Relaxed structures from a DFT study of these cases:
- a C vacancy with 2 N in place of 2 Si beside it near the interface of SiO2 on the polar faces of 4H-SiC
- a C vacancy near the interface of SiO2 on the polar faces of 4H-SiC

They can include metastable forms and reference structures, such as a clean host or a free molecule. Learned potentials proposed many of the starting structures, and made any amorphous part.

A periodic cell (C90H8N2O63Si118, charge -3, net moment 1 μB), relaxed in r2SCAN:
281
Lattice="11.0972 0 0 -0.4268 11.089 0 -0.8096 0.6209 25.9901" pbc="T T T"
C 4.07 4.617 0.508
C 3.18 7.609 0.629
C 7.978 1.027 0.745
C 4.951 1.617 0.656
C 0.987 5.285 0.735
C 6.169 6.845 0.702
C 8.287 9.017 0.696
C 10.867 0.1 0.766
C 1.903 2.366 0.769
C 10.033 3.037 0.788
C 7.049 3.874 0.78
C 9.199 6.053 0.817
C 0.199 8.275 0.806
C 5.32 9.802 0.785
C 2.334 10.546 0.768
Si 2.766 5.836 1.191
Si 3.641 2.879 1.257
Si 5.752 5.111 1.308
Si 4.891 8.071 1.345
Si 7.048 10.307 1.291
Si 1.477 0.647 1.401
Si 6.614 2.16 1.367
Si 0.624 3.563 1.403
Si 8.754 4.303 1.404
Si -0.21 6.571 1.448
Si 7.868 7.307 1.359
Si 1.91 8.804 1.362
Si 9.998 9.486 1.388
Si 4.051 11.027 1.383
Si 9.649 1.353 1.512
C 2.768 5.826 3.134
C 6.612 2.134 3.243
C 3.639 2.879 3.175
C 5.744 5.093 3.198
C 7.895 7.304 3.231
C 4.895 8.058 3.218
C 1.926 8.791 3.242
C 7.053 10.297 3.199
C 1.49 0.653 3.272
C 9.622 1.375 3.338
C 0.641 3.594 3.27
C 8.755 4.339 3.267
C -0.201 6.558 3.292
C 10.019 9.507 3.261
C 4.054 11.021 3.252
Si 4.467 6.326 3.841
Si 6.19 0.415 3.892
Si 3.208 1.16 3.894
Si 0.232 1.88 3.946
Si 8.312 2.615 3.92
Si 5.329 3.367 3.872
Si 2.364 4.106 3.853
Si 10.466 4.829 3.911
Si 7.457 5.578 3.871
Si 1.517 7.058 3.877
Si 9.6 7.789 3.907
Si 6.611 8.553 3.855
Si 3.628 9.294 3.895
Si 0.639 10.012 3.906
Si 8.747 10.737 3.919
C 7.462 5.578 5.744
C 4.472 6.33 5.725
C 6.614 8.545 5.735
C 6.192 0.4 5.77
C 3.214 1.15 5.791
C 0.228 1.882 5.805
C 8.308 2.612 5.786
C 5.332 3.358 5.757
C 2.372 4.104 5.757
C 10.469 4.837 5.772
C 1.518 7.063 5.763
C 9.606 7.793 5.776
C 3.635 9.292 5.78
C 0.645 10.017 5.788
C 8.748 10.741 5.783
Si 1.507 0.655 6.449
Si 9.6 1.385 6.419
Si 3.646 2.868 6.448
Si 0.661 3.615 6.415
Si 8.75 4.343 6.398
Si 5.746 5.093 6.382
Si 2.789 5.829 6.413
Si -0.195 6.565 6.401
Si 7.885 7.305 6.392
Si 4.913 8.046 6.399
Si 1.934 8.794 6.429
Si 10.03 9.52 6.427
Si 7.039 10.258 6.423
Si 6.595 2.117 6.452
Si 4.075 11.008 6.454
C 8.761 4.341 8.235
C 5.734 5.093 8.226
C 7.887 7.307 8.25
C 1.512 0.659 8.326
C 9.603 1.388 8.257
C 6.58 2.102 8.322
C 3.649 2.848 8.346
C 0.666 3.623 8.276
C 2.787 5.829 8.297
C -0.187 6.579 8.261
C 4.919 8.038 8.275
C 1.94 8.806 8.311
C 10.037 9.528 8.291
C 7.044 10.254 8.276
C 4.091 10.985 8.356
Si 10.045 3.099 8.879
Si 7.014 3.854 8.898
Si 4.073 4.585 8.949
Si 1.076 5.342 8.936
Si 9.183 6.084 8.864
Si 6.193 6.785 8.928
Si 3.223 7.56 8.935
Si 0.227 8.304 8.926
Si 8.322 9.028 8.936
Si -0.653 11.267 8.947
Si 7.899 0.896 8.99
Si 1.925 2.4 8.974
Si 5.383 9.738 8.965
Si 2.39 10.538 8.992
Si 4.899 1.587 9.103
C 7.031 3.987 10.632
C 10.049 3.094 10.727
C 9.225 6.107 10.698
N 5.538 9.596 10.701
C 7.983 0.772 10.76
C 4.072 4.573 10.843
C 1.084 5.357 10.832
C 6.18 6.806 10.814
C 3.249 7.592 10.826
C 0.259 8.332 10.801
C 8.348 8.986 10.809
C -0.636 11.28 10.817
N 4.516 1.468 10.888
C 1.885 2.437 10.865
C 2.438 10.612 10.908
Si 8.693 4.326 11.127
Si 1.462 0.703 11.443
Si 9.514 1.413 11.442
Si 5.838 5.031 11.415
Si -0.222 6.584 11.404
Si 7.916 7.263 11.393
Si 4.98 8.087 11.419
Si 1.962 8.845 11.437
Si 10.034 9.552 11.401
Si 7.054 10.276 11.384
Si 3.601 2.869 11.528
Si 0.583 3.635 11.477
Si 2.809 5.841 11.46
C 3.595 11.362 11.604
C 8.741 4.341 12.857
C 3.965 11.105 13.153
C 1.451 0.706 13.294
C 5.826 5.1 13.322
C -0.267 6.558 13.299
C 7.912 7.28 13.292
C 1.884 8.826 13.296
C 10.016 9.574 13.276
C 7.004 10.284 13.279
C 9.571 1.469 13.434
C 0.569 3.654 13.436
C 2.798 5.886 13.363
C 4.931 8.111 13.354
C 3.591 2.949 13.467
C 6.643 2.2 13.773
Si 7.653 5.449 13.829
Si 9.602 7.828 13.844
Si 6.151 0.495 13.858
Si 3.146 1.195 13.932
Si 8.305 2.873 13.905
Si 10.188 4.815 13.872
Si 4.573 6.346 13.902
Si 1.432 7.099 13.879
Si 6.671 8.557 13.93
Si 3.574 9.296 13.934
Si 0.607 10.07 13.889
Si 8.698 10.805 13.902
Si 0.189 1.899 13.989
Si 5.381 3.415 14.038
Si 2.265 4.216 14.037
C 8.774 4.486 15.185
H 1.266 7.182 15.322
O 9.549 7.967 15.487
O 5.429 11.243 15.498
O 2.956 1.038 15.579
O 4.743 6.323 15.563
O 6.978 8.556 15.583
O 3.356 9.027 15.593
O 0.665 10.226 15.551
O 8.699 10.53 15.552
O 0.409 1.685 15.671
O 5.327 3.76 15.687
O 2.048 4.513 15.68
Si 8.468 9.015 16.1
Si 1.524 0.577 16.196
H 8.781 4.585 16.268
Si 5.125 5.087 16.543
Si 6.13 0.638 16.994
H 10.329 1.68 17.013
Si 3.074 8.31 17.027
Si 2.363 5.235 17.093
O 2.337 6.854 17.079
O 7.353 1.689 17.212
O 3.856 4.811 17.527
O 4.822 1.365 17.673
O 6.247 5.425 17.672
O 8.711 8.948 17.686
O 1.617 0.474 17.818
O 4.511 8.157 17.763
O 6.055 10.374 17.849
O 9.931 1.504 17.884
O 2.136 9.196 18.024
Si 8.498 2.094 18.274
O 1.462 4.643 18.32
O 8.609 3.718 18.456
Si 5.546 9.046 18.607
O 8.895 6.439 18.652
Si 8.356 7.955 18.895
Si 1.474 10.375 18.898
Si 4.561 2.195 19.032
O 6.749 8.062 19.074
O 3.012 2.642 19.195
Si 5.857 5.035 19.227
O 5.523 3.452 19.255
Si 8.649 5.021 19.413
Si 1.891 3.721 19.591
O 0.07 10.004 19.618
O 8.103 1.416 19.709
H 4.814 5.858 19.829
O 4.807 9.55 19.952
O 0.557 2.971 20.143
O 7.205 5.185 20.13
O 4.96 1.185 20.233
O 9.071 8.518 20.229
O 2.477 10.718 20.157
O 9.787 4.808 20.546
Si 4.042 10.791 20.621
Si 10.084 9.653 20.759
O 2.433 4.634 20.859
Si 8.645 1.133 21.194
Si -0.518 3.563 21.212
O 9.209 10.933 21.239
O 9.536 2.42 21.653
O 1.059 6.681 21.748
O -0.241 9.005 22.041
O 7.346 0.929 22.172
Si 1.642 5.216 22.152
O 4.506 10.702 22.18
O 0.382 4.197 22.434
Si 0.202 7.63 22.742
Si 5.624 11.519 23.036
O 9.981 6.781 23.204
O 2.516 5.454 23.502
O 5.238 1.556 23.84
O 1.158 7.918 24.025
O 8.853 4.447 24.104
O 4.13 3.684 24.233
O 9.783 2.023 24.312
O 5.066 5.983 24.303
O 3.944 8.177 24.271
O 6.683 8.229 24.287
O 2.397 10.108 24.342
O 8.717 10.373 24.334
O 6.171 10.625 24.256
O 0.015 11.229 24.34
O 2.64 1.57 24.376
Si 9.61 5.864 24.479
Si 3.672 5.156 24.613
Si 4.096 2.189 24.768
Si 5.324 7.499 24.832
Si 2.448 8.552 24.775
Si 7.321 9.663 24.836
Si 1.513 11.31 24.923
Si 9.646 11.619 24.897
Si 8.819 3.109 25.057
O 7.469 2.123 25.33
O -0.072 5.659 25.287
O 8.565 6.75 25.354
H 1.013 2.997 25.664
H 6.27 4.479 25.676
H -0.626 8.85 25.701
H 4.48 10.44 25.683

A periodic cell (C90H8N2O63Si118, charge +2, net moment 2 μB), relaxed in r2SCAN:
281
Lattice="11.0972 0 0 -0.4268 11.089 0 -0.8096 0.6209 25.9901" pbc="T T T"
C 4.046 4.63 0.511
C 3.156 7.624 0.631
C 4.921 1.628 0.659
C 0.959 5.298 0.737
C 6.142 6.859 0.713
C 8.259 9.027 0.711
C 10.835 0.113 0.771
C 7.946 1.038 0.751
C 1.872 2.38 0.773
C 9.998 3.047 0.795
C 7.018 3.886 0.794
C 9.171 6.064 0.826
C 0.169 8.287 0.817
C 5.29 9.813 0.797
C 2.304 10.559 0.769
Si 3.615 2.894 1.236
Si 2.742 5.852 1.17
Si 5.722 5.126 1.299
Si 4.862 8.082 1.338
Si 1.884 8.817 1.346
Si 7.019 10.319 1.279
Si 1.444 0.659 1.383
Si 6.581 2.171 1.359
Si 0.589 3.576 1.388
Si 8.724 4.313 1.397
Si -0.238 6.582 1.442
Si 7.838 7.319 1.355
Si 9.967 9.499 1.38
Si 4.02 11.04 1.369
Si 9.619 1.363 1.505
C 2.74 5.844 3.139
C 3.609 2.897 3.178
C 5.716 5.108 3.212
C 7.861 7.316 3.248
C 4.864 8.071 3.236
C 1.895 8.805 3.246
C 7.018 10.31 3.212
C 1.455 0.665 3.273
C 6.581 2.147 3.257
C 0.603 3.605 3.277
C 8.72 4.35 3.28
C -0.233 6.567 3.304
C 9.986 9.52 3.272
C 4.023 11.034 3.26
C 9.587 1.385 3.352
Si 2.326 4.127 3.818
Si 4.439 6.339 3.833
Si 6.579 8.57 3.845
Si 6.157 0.429 3.877
Si 3.171 1.177 3.858
Si 0.198 1.889 3.93
Si 8.281 2.628 3.907
Si 5.301 3.384 3.853
Si 10.428 4.839 3.901
Si 7.426 5.59 3.861
Si 1.486 7.073 3.855
Si 9.569 7.801 3.89
Si 3.595 9.308 3.876
Si 0.606 10.023 3.883
Si 8.71 10.747 3.909
C 2.326 4.131 5.736
C 6.154 0.419 5.794
C 3.171 1.176 5.774
C 0.191 1.887 5.821
C 8.278 2.624 5.81
C 5.307 3.377 5.773
C 10.422 4.843 5.795
C 7.433 5.592 5.765
C 4.45 6.343 5.756
C 1.484 7.079 5.766
C 9.574 7.803 5.781
C 6.579 8.565 5.758
C 3.599 9.313 5.792
C 0.61 10.025 5.791
C 8.706 10.749 5.804
Si 1.479 0.656 6.408
Si 9.566 1.387 6.401
Si 6.568 2.132 6.424
Si 3.596 2.903 6.372
Si 0.627 3.626 6.38
Si 8.705 4.355 6.398
Si 5.73 5.106 6.378
Si 2.752 5.846 6.379
Si -0.228 6.576 6.374
Si 7.857 7.324 6.366
Si 4.878 8.072 6.386
Si 1.899 8.804 6.399
Si 9.996 9.524 6.401
Si 6.996 10.274 6.42
Si 4.021 11.043 6.409
C 7.858 7.328 8.249
C 1.492 0.65 8.334
C 9.568 1.38 8.284
C 3.582 2.92 8.262
C 0.629 3.625 8.266
C 8.704 4.346 8.311
C 5.735 5.104 8.287
C 2.748 5.853 8.283
C -0.218 6.579 8.259
C 4.88 8.08 8.299
C 1.908 8.809 8.325
C 10 9.527 8.294
C 6.987 10.277 8.339
C 6.562 2.106 8.371
C 4.016 11.063 8.354
Si 9.157 6.115 8.839
Si 1.899 2.404 8.904
Si 10.033 3.096 8.858
Si 6.971 3.827 8.908
Si 4.023 4.631 8.901
Si 1.048 5.342 8.909
Si 6.165 6.838 8.895
Si 3.188 7.56 8.923
Si 0.188 8.297 8.906
Si 8.283 9.037 8.91
Si 2.361 10.517 8.932
Si -0.663 11.249 8.908
Si 7.886 0.892 8.97
Si 4.81 1.725 9.013
Si 5.264 9.814 8.965
C 10.06 3.057 10.721
C 9.174 6.122 10.689
N 8.064 0.768 10.753
C 1.954 2.368 10.803
C 6.993 3.741 10.849
C 4.058 4.612 10.804
C 1.062 5.32 10.823
C 6.181 6.833 10.794
C 3.201 7.558 10.832
C 0.209 8.303 10.799
C 8.262 9.04 10.804
C -0.597 11.24 10.795
C 5.151 9.887 10.907
N 2.485 10.464 10.892
Si 8.8 4.356 11.139
Si 3.713 2.837 11.347
Si 1.526 0.664 11.41
Si 9.609 1.382 11.433
Si 5.739 5.13 11.43
Si -0.237 6.55 11.414
Si 7.893 7.299 11.408
Si 1.913 8.749 11.446
Si 10.006 9.533 11.404
Si 7.005 10.323 11.418
Si 0.634 3.592 11.459
Si 2.771 5.82 11.463
Si 4.898 8.059 11.493
C 3.95 10.594 11.609
C 6.611 2.709 11.749
C 8.792 4.379 12.853
C 6.67 2.292 13.109
C 4.005 10.93 13.122
C 1.499 0.647 13.223
C 5.83 5.116 13.281
C -0.261 6.542 13.31
C 7.915 7.288 13.295
C 1.887 8.79 13.289
C 10.017 9.562 13.262
C 7.037 10.329 13.284
C 9.602 1.454 13.401
C 3.643 2.87 13.377
C 0.598 3.617 13.39
C 2.809 5.849 13.362
C 4.937 8.059 13.415
Si 6.145 0.47 13.754
Si 7.67 5.463 13.828
Si 3.19 1.103 13.863
Si 8.433 2.919 13.888
Si 5.339 3.456 13.919
Si 10.246 4.809 13.882
Si 4.569 6.312 13.949
Si 1.439 7.061 13.909
Si 9.612 7.824 13.861
Si 0.617 10.033 13.884
Si 8.743 10.797 13.929
Si 0.267 1.869 13.975
Si 2.284 4.167 14.013
Si 6.677 8.555 13.962
Si 3.563 9.191 14.025
C 8.761 4.426 15.177
O 5.998 0.659 15.363
H 1.279 7.158 15.352
O 3.039 0.895 15.49
O 5.557 3.605 15.539
O 9.556 7.964 15.483
O 0.664 10.204 15.518
O 8.742 10.548 15.549
O 0.549 1.677 15.591
O 2.043 4.431 15.626
O 4.825 6.153 15.562
O 7.013 8.608 15.58
O 3.338 8.933 15.633
Si 8.516 9.041 16.135
Si 1.581 0.534 16.185
H 8.735 4.436 16.263
Si 5.224 4.884 16.509
Si 6.22 0.788 16.986
O 2.465 6.709 17.043
Si 2.43 5.094 17.072
Si 3.071 8.217 17.099
O 7.541 1.698 17.206
O 3.911 4.52 17.369
O 6.315 5.251 17.624
O 5.998 10.384 17.601
O 4.941 1.528 17.661
O 8.817 8.996 17.689
O 4.524 8.151 17.775
O 1.279 11.502 17.788
O 10.027 1.493 17.962
O 2.049 9.067 18.016
O 1.522 4.559 18.293
Si 8.597 2.115 18.368
H -0.311 1.79 18.476
O 8.715 3.742 18.48
Si 5.601 9.089 18.519
O 8.965 6.468 18.625
Si 8.425 7.981 18.89
O 6.811 8.093 18.912
Si 1.495 10.305 18.911
Si 4.587 2.231 19.094
O 3.017 2.598 19.23
Si 5.914 5.049 19.234
O 5.506 3.501 19.397
Si 8.725 5.067 19.428
Si 1.906 3.692 19.628
O 0.074 10.052 19.63
H 4.864 5.962 19.672
O 8.052 1.454 19.751
O 4.967 9.627 19.884
O 0.534 2.958 20.122
O 7.263 5.249 20.102
O 2.556 10.621 20.107
O 4.984 1.169 20.227
O 9.076 8.552 20.236
O 9.84 4.851 20.57
Si 4.105 10.767 20.613
Si 10.09 9.685 20.787
O 2.427 4.64 20.855
Si 8.623 1.152 21.238
Si -0.511 3.575 21.241
O 9.21 10.969 21.236
O 9.518 2.45 21.653
O 1.042 6.683 21.751
O -0.235 9.022 22.049
O 7.338 0.932 22.212
Si 1.643 5.231 22.161
O 4.534 10.657 22.169
O 0.411 4.177 22.446
Si 0.189 7.636 22.748
Si 5.609 11.507 23.057
O 9.964 6.795 23.208
O 2.519 5.474 23.501
O 5.186 1.535 23.827
O 1.14 7.922 24.036
O 8.821 4.464 24.113
O 4.131 3.694 24.244
O 9.738 2.031 24.312
O 5.063 5.991 24.32
O 3.929 8.191 24.278
O 6.673 8.233 24.298
O 2.38 10.127 24.345
O 8.695 10.373 24.343
O 6.142 10.636 24.297
O -0.016 11.24 24.344
O 2.598 1.599 24.387
Si 9.583 5.881 24.479
Si 3.669 5.166 24.606
Si 4.066 2.195 24.756
Si 5.308 7.512 24.828
Si 2.432 8.568 24.765
Si 7.302 9.666 24.84
Si 1.484 11.325 24.911
Si 9.614 11.629 24.889
Si 8.779 3.122 25.05
O 7.426 2.138 25.343
O -0.1 5.661 25.297
O 8.549 6.769 25.37
H 0.981 3.012 25.668
H 6.237 4.491 25.688
H -0.659 8.859 25.711
H 4.451 10.446 25.693

A periodic cell (C90H8N2O63Si118, charge +3, net moment 1 μB), relaxed in r2SCAN:
281
Lattice="11.0972 0 0 -0.4268 11.089 0 -0.8096 0.6209 25.9901" pbc="T T T"
C 4.069 4.61 0.516
C 3.18 7.602 0.632
C 7.972 1.016 0.745
C 4.942 1.611 0.659
C 0.982 5.278 0.737
C 6.166 6.838 0.709
C 8.284 9.005 0.703
C 10.862 0.09 0.767
C 1.897 2.359 0.775
C 10.024 3.026 0.794
C 7.044 3.865 0.789
C 9.196 6.044 0.826
C 0.195 8.264 0.816
C 5.316 9.792 0.793
C 2.328 10.536 0.768
Si 3.638 2.875 1.233
Si 2.765 5.83 1.167
Si 6.606 2.15 1.346
Si 5.747 5.106 1.29
Si 7.863 7.298 1.347
Si 4.887 8.059 1.329
Si 1.908 8.794 1.341
Si 7.046 10.297 1.266
Si 1.469 0.636 1.378
Si 0.614 3.556 1.385
Si 8.75 4.292 1.389
Si -0.213 6.561 1.441
Si 9.993 9.477 1.37
Si 4.044 11.018 1.359
Si 9.647 1.341 1.495
C 2.764 5.821 3.145
C 3.633 2.873 3.183
C 5.742 5.086 3.209
C 7.889 7.293 3.245
C 4.891 8.046 3.231
C 1.92 8.781 3.247
C 7.048 10.286 3.204
C 1.483 0.643 3.274
C 9.617 1.364 3.345
C 6.609 2.126 3.252
C 0.63 3.585 3.282
C 8.749 4.331 3.278
C -0.206 6.545 3.308
C 10.014 9.497 3.267
C 4.05 11.01 3.257
Si 5.326 3.363 3.838
Si 2.352 4.104 3.818
Si 4.463 6.314 3.826
Si 6.606 8.545 3.832
Si 6.187 0.403 3.856
Si 3.198 1.152 3.852
Si 0.226 1.869 3.924
Si 8.314 2.608 3.888
Si 10.455 4.819 3.899
Si 7.452 5.569 3.853
Si 1.512 7.051 3.857
Si 9.596 7.78 3.885
Si 3.62 9.281 3.862
Si 0.633 10.001 3.878
Si 8.742 10.724 3.895
C 6.606 8.539 5.748
C 6.189 0.392 5.78
C 3.204 1.145 5.785
C 0.221 1.869 5.819
C 8.316 2.605 5.795
C 5.333 3.353 5.77
C 2.354 4.105 5.755
C 10.45 4.823 5.801
C 7.456 5.568 5.764
C 4.473 6.315 5.754
C 1.51 7.057 5.775
C 9.601 7.782 5.78
C 3.625 9.277 5.785
C 0.64 10.007 5.792
C 8.742 10.729 5.791
Si 1.5 0.638 6.411
Si 9.599 1.363 6.388
Si 6.612 2.112 6.364
Si 3.625 2.873 6.358
Si 0.65 3.603 6.389
Si 8.732 4.336 6.389
Si 5.751 5.085 6.37
Si 2.777 5.826 6.389
Si -0.203 6.558 6.376
Si 7.883 7.302 6.358
Si 4.907 8.039 6.374
Si 1.922 8.785 6.405
Si 10.029 9.504 6.394
Si 7.039 10.245 6.392
Si 4.058 10.994 6.373
C 7.88 7.303 8.244
C 1.513 0.646 8.334
C 9.598 1.363 8.276
C 6.62 2.086 8.337
C 3.624 2.872 8.314
C 0.656 3.607 8.284
C 8.723 4.324 8.31
C 5.747 5.075 8.289
C 2.771 5.827 8.303
C -0.198 6.563 8.265
C 4.906 8.039 8.287
C 1.933 8.802 8.336
C 10.037 9.511 8.29
C 7.041 10.247 8.3
C 4.077 10.982 8.367
Si 4.902 1.632 8.743
Si 9.177 6.095 8.836
Si 7.928 0.849 8.943
Si 1.912 2.383 8.939
Si 10.051 3.077 8.861
Si 6.988 3.82 8.887
Si 4.042 4.607 8.932
Si 1.061 5.331 8.922
Si 6.189 6.806 8.891
Si 3.206 7.552 8.929
Si 0.215 8.282 8.914
Si 8.331 9.006 8.899
Si 5.372 9.728 8.948
Si -0.64 11.234 8.91
Si 2.372 10.525 8.965
N 8.039 0.717 10.721
C 10.041 3.042 10.729
C 9.167 6.09 10.686
N 5.511 9.625 10.725
C 1.934 2.399 10.848
C 6.946 3.707 10.841
C 4.03 4.603 10.841
C 1.051 5.332 10.842
C 6.188 6.797 10.792
C 3.226 7.582 10.841
C 0.214 8.281 10.81
C 8.336 8.998 10.795
C -0.636 11.244 10.806
C 2.444 10.535 10.971
Si 8.778 4.334 11.134
Si 9.561 1.366 11.428
Si 5.712 5.128 11.443
Si -0.257 6.549 11.424
Si 7.9 7.276 11.401
Si 4.942 8.083 11.442
Si 10.028 9.516 11.409
Si 7.059 10.235 11.356
Si 1.436 0.713 11.461
Si 3.613 2.912 11.549
Si 0.602 3.615 11.488
Si 2.754 5.848 11.486
Si 1.897 8.747 11.478
C 6.457 2.742 11.734
C 3.449 11.044 11.819
C 8.727 4.385 12.846
C 6.566 2.316 13.095
C 6.961 10.333 13.229
C 3.886 10.995 13.173
C 1.414 0.698 13.29
C 5.78 5.136 13.29
C -0.312 6.548 13.324
C 7.874 7.297 13.29
C 1.827 8.794 13.327
C 9.976 9.574 13.27
C 9.525 1.462 13.403
C 0.533 3.635 13.428
C 2.759 5.881 13.388
C 4.9 8.107 13.378
C 3.557 2.939 13.495
Si 6.091 0.51 13.737
Si 7.616 5.479 13.828
Si 8.358 2.928 13.87
Si 10.178 4.823 13.891
Si 4.524 6.351 13.947
Si 1.378 7.076 13.948
Si 9.564 7.835 13.871
Si 0.56 10.052 13.921
Si 8.675 10.8 13.914
Si 3.066 1.2 13.978
Si 0.171 1.892 14.023
Si 5.284 3.499 13.978
Si 6.633 8.569 13.952
Si 3.495 9.183 14.041
Si 2.198 4.229 14.085
C 8.685 4.429 15.171
O 5.96 0.666 15.347
H 1.212 7.155 15.39
O 9.502 7.98 15.489
O 8.668 10.559 15.533
O 2.943 0.966 15.581
O 5.54 3.659 15.579
O 4.794 6.207 15.555
O 6.961 8.62 15.566
O 3.313 8.956 15.646
O 0.613 10.219 15.555
O 0.422 1.679 15.662
O 1.926 4.497 15.68
Si 8.457 9.053 16.144
Si 1.494 0.541 16.259
H 8.645 4.435 16.258
Si 5.183 4.954 16.533
Si 6.165 0.798 16.989
Si 2.369 5.146 17.125
O 2.417 6.759 17.07
Si 3.049 8.253 17.131
O 7.435 1.767 17.216
H 10.419 1.88 17.172
O 3.858 4.568 17.356
O 6.266 5.34 17.643
O 5.981 10.393 17.582
O 4.859 1.492 17.657
O 8.767 9.015 17.694
O 1.633 0.435 17.843
O 4.513 8.162 17.771
O 9.968 1.529 17.948
O 2.055 9.129 18.041
Si 8.545 2.15 18.354
O 1.486 4.604 18.35
O 8.658 3.778 18.46
Si 5.574 9.113 18.525
O 8.929 6.494 18.64
Si 8.39 8.005 18.913
O 6.777 8.121 18.938
Si 1.462 10.333 18.963
Si 4.553 2.24 19.083
O 2.993 2.629 19.22
O 5.506 3.5 19.321
Si 5.886 5.064 19.251
Si 8.697 5.085 19.437
O 8.09 1.439 19.734
Si 1.88 3.701 19.667
H 4.817 5.937 19.723
O 0.051 10.018 19.655
O 4.914 9.667 19.866
O 7.234 5.258 20.117
O 4.962 1.204 20.236
O 0.533 2.973 20.185
O 2.518 10.668 20.154
O 9.034 8.579 20.258
O 9.819 4.862 20.565
Si 4.078 10.803 20.628
Si 10.068 9.69 20.819
O 2.435 4.639 20.889
Si 8.633 1.169 21.24
Si -0.528 3.597 21.261
O 9.219 10.989 21.274
O 9.486 2.484 21.674
O 1.06 6.701 21.76
O -0.256 9.021 22.075
O 7.336 0.94 22.197
Si 1.639 5.241 22.181
O 4.532 10.672 22.173
O 0.381 4.22 22.472
Si 0.193 7.638 22.758
Si 5.624 11.504 23.055
O 9.975 6.783 23.213
O 2.517 5.481 23.523
O 5.217 1.527 23.849
O 8.838 4.447 24.116
O 1.142 7.922 24.051
O 4.125 3.679 24.237
O 9.773 2.013 24.311
O 5.082 5.965 24.323
O 3.947 8.163 24.276
O 6.695 8.21 24.294
O 2.416 10.109 24.349
O 8.718 10.353 24.339
O 6.165 10.614 24.282
O 0.009 11.208 24.343
O 2.615 1.578 24.388
Si 9.605 5.861 24.478
Si 3.68 5.153 24.604
Si 4.079 2.182 24.754
Si 5.329 7.488 24.82
Si 2.451 8.547 24.761
Si 7.323 9.645 24.827
Si 1.508 11.301 24.906
Si 9.64 11.606 24.88
Si 8.809 3.101 25.044
O 7.458 2.113 25.34
O -0.079 5.637 25.3
O 8.576 6.753 25.374
H 1.006 2.993 25.669
H 6.264 4.474 25.683
H -0.63 8.832 25.71
H 4.475 10.425 25.688
